Computed values

Crystal; Case; Theory; Quadrupole coupling eQVzz/h of ⁶⁹Ga [MHz]; Net spin on the atom (in its Voronoi cell) [electrons]
wurtzite gallium nitride; rhodium interstitial, charge +2, spin 1/2, about Cs symmetry, nucleus: Ga with 4 N at 1.92 to 1.96 Å, 3.88 Å from the atom with the most spin; PBEsol on HSE06 geometries; 11.6; 0.011